Simulation summary

Crystal  Space group  System  Method  Remark  Result
ordered KLiSe₀.₂₅S₀.₂₅Te₀.₅  I4mm, tetragonal  -  DFT-r2SCAN  -  enthalpy of formation -1.3 eV/atom
Ba₂MgS₂Br₂  I4/mmm, tetragonal  (100)-plane biaxial strain: +1%  WC  -  computed band-gap energy 2.3 eV
Ti₄CN₃  Cmmm, orthorhombic  -  PET-OMAD-S (machine-learned potential)  without LO-TO splitting  highest Γ-point phonon frequency 710 1/cm
elpasolite K₂LiAlH₆  -  under 1.5 GPa  DFT-PBEsol  -  cell volume per atom 11 A^3/atom
LiNbRhIn  F4̄3m, cubic  -  PET-OMat-S (machine-learned potential)  -  cell volume per atom 16 A^3/atom
Mg2Mn2SeTe3  P-4m2  -  optB88-vdW+SOC  not the ground state; doubtful: the gap is so narrow that the bands may be inverted  electron effective mass m* 3.29 m_e
Ba₆ZrSe₂S₆  Fm3̄m, cubic  -  PET-OMAD-S+D3(BJ) (machine-learned potential)  -  bulk modulus B 43 GPa
ordered Sc₀.₅Ga₀.₅N  P4mm, tetragonal  -  DFT-PBEsol  -  cell volume per atom 10 A^3/atom
MgInAlSe4  I-4  -  DFT-PBEsol  -  electron effective mass m* 0.19 m_e
Cs₂BrClF₂  I4mm, tetragonal  -  DFT-PBEsol  -  cell volume per atom 29 A^3/atom
NaBC  P6₃/mmc, hexagonal  (0001)-plane biaxial strain: +1.5%  WC  -  computed direct gap Eg,dir 1.081 eV
MgCd₃Hg₂S₆  P3m1, trigonal  -  PET-OMAD-S (machine-learned potential)  -  lowest ω_opt(Γ) (< 0 if imaginary) 20.10 1/cm